First-principles data

| Formula | Space group | Theory | Result |
|---|---|---|---|
| Co$_3$Mn$_5$O$_{16}$ | Cm | r²SCAN+U | Bader partial charge averaged over Co sites 1.67 e; Bader partial charge averaged over Mn sites 2.01 e; Bader partial charge averaged over O sites -0.94 e |
| CsCuUTe$_3$ | Cmcm | r²SCAN+rVV10 | C$_{44}$ 10.0 GPa; C$_{55}$ 15.7 GPa; C$_{66}$ 17.1 GPa |